Computed values

HSE06 hybrid DFT run on N on O's site with added H near the interface of amorphous SiO2 on amorphous InGaZnO4, 1.1 Å into the amorphous InGaZnO4 from interface 2 (remark: one site in one model; not checked against measurements) finished: energy gain on capture of a free H atom (positive if bound) without change of the charge state 0 = 4.66 eV, binding energy E_b referenced to an isolated H atom, positive for a bound state, for the Fermi level at the conduction band minimum of amorphous InGaZnO4 = 3.34 eV
r2SCAN+rVV10 run on Si30B8O72 glass (a borosilicate with cation ratio B:Si = 4:15), one N2 molecule, at one cell's lowest site, centred 3.52 Å from the nearest atom of the undisturbed glass, closest contact N to O 3.24 Å (remark: not checked against measurements; the glass is a bond-switching model) finished: incorporation energy E_inc (free-gas reference, negative means bound) = -0.32 eV, ZPE correction to the solution energy = 0.02 eV
TASK on r2SCAN geometries run on ZnTe (F-43m) with a substitutional aluminum concentration of 1.1×10²¹ cm⁻³ (6.25% of the zinc sublattice), periodic array of neutral dopants, at the undoped r2SCAN+rVV10 lattice, no spin-orbit coupling (remark: not checked against measurements) finished: doping-induced valence band edge shift (aligned at the host cores) = -0.107 eV, Bloch spectral weight of the VB edge = 97 %, fraction of the valence band edge state on aluminum = 0.2 %, doping-induced conduction band edge shift (aligned at the host cores) = -0.106 eV, band-unfolding weight of the CBM state = 98 %, Al contribution to the conduction band minimum = 4.7 %
LAK on r2SCAN+rVV10 geometries run on V-substituted 2H-MoTe2 (P63/mmc, 3.12% of Mo replaced, N_V = 4.1×10²⁰ cm⁻³), bulk layered crystal, periodic array of neutral dopants, at the undoped r2SCAN+rVV10 lattice, no spin-orbit coupling (remark: the same calculation in HSE06 missed its lab check) finished: calculated dopant-induced band-gap change ΔE_g between host-derived band edges = -0.034 eV
HSE06 hybrid DFT run on AlN, nitrogen vacancy paired with a zinc-on-aluminum substitution, charge +1, spin 1/2, about Cs symmetry, nucleus: Al with 4 N at 1.84 to 1.90 Å, 3.14 Å from the atom with the most spin finished: e²qQ/h of ²⁷Al = -3.80 MHz, EFG asymmetry parameter η = 0.37, Voronoi spin population of the atom = 0.003 electrons, s-orbital spin population in the atom's PAW sphere = 0.001 electrons, p-projected spin magnetization within the atom's PAW sphere = -0.001 electrons
HSE06 hybrid DFT run on monoclinic HfO2, lithium interstitial defect paired with a calcium-on-hafnium substitution, charge 0, spin 1/2, about C1 symmetry, nucleus: Ca with 7 O at 2.21 to 2.41 Å and 1 Li at 2.34 Å, part of the defect, 2.36 Å from the atom with the most spin (remark: this charge is never the stable one; the isotropic part lacks core polarization) finished: ⁴³Ca Fermi-contact hyperfine constant = -2.57 MHz, anisotropic ⁴³Ca hyperfine constant b (A∥ = a + 2b) = -1.69 MHz
HSE06 hybrid DFT run on tetragonal AlInP2 [P-4m2], magnesium interstitial defect (remark: the guest may have taken a host atom's site) finished: minimum Mg–P interatomic distance in charge state 0 = 2.37 Å
LDA on r2SCAN+rVV10 geometries run on short-circuited capacitor of tetragonal P4mm PbZr0.5Ti0.5O3(001) with TiC(001) electrodes, 17 cation planes thick, ending in (Zr,Ti)O2, ordered alloy, rock-salt TiC strained to fit the film, abrupt single-domain model (remark: not checked against measurements; the electrode is strained by up to 7.7%; carriers spilled into the film in r2SCAN+rVV10, so barriers and fields reflect a pinned band edge, not the interface) finished: out-of-plane electric field in the film (negative when opposite to the polarization) = -3.1 MV/cm
HSE06 hybrid DFT run on an N vacancy near the interface of Si3N4 on GaN(1-100), 1.3 Å into the amorphous Si3N4 from interface 2, at a site bonded to 3 Si (remark: one site in one model; one charge is only metastable; not converged with the cell's size; this method missed its lab check) finished: position of the vertical 0 → +1 level above the top of the valence band of GaN = 2.80 eV, relaxation energy after the vertical transition from charge 0 to +1 = 1.27 eV, ΔQ between the relaxed geometries of charge states +1 and 0 = 2.6 amu^½ Å
r2SCAN+rVV10 run on (110) surface of CuCl, reaction Cu(SMe2)* + Cl* → Cu vacancy + CuCl(SMe2)(g) at a top Cu atom (originally bonded to 3 Cl), 1.60 nm² cell (remark: not checked against measurements; the whole slab distorted, so it may not be the real surface) finished: etch product desorption energy = 2.03 eV
LAK on r2SCAN geometries run on amorphous In-Ga-Zn oxide (In:Ga:Zn = 2:1:3), In atom (bonded to 5 O; to 4 O without the defect; 2.11 Å from the defect) at an O vacancy (charge +2; the missing O was bonded to 3 In and 1 Zn; nearest metals In at 2.1 Å, In at 2.4 Å, In at 2.7 Å, Zn at 2.8 Å and Zn at 3.4 Å) (remark: such values missed their lab check, which had only other elements; a learned potential made the glass; includes a lasting rearrangement of the glass) finished: ¹¹⁵In C_Q = -313 MHz
HSE06 on r2SCAN geometries run on amorphous multicomponent oxide with In, Ga and Zn cations in a mole ratio of 10:1:1, O atom (bonded to 4 In; 3.72 Å from the defect) at interstitial H (charge -1; as H on metal; nearest metals Ga at 1.6 Å, In at 2.9 Å, In at 3.1 Å, Zn at 3.2 Å and In at 3.3 Å) (remark: such values missed their lab check; a learned potential made the glass; the structure isn't a minimum in HSE06; usually not the lowest form at this charge) finished: ¹⁷O quadrupolar coupling constant C_Q = 2.59 MHz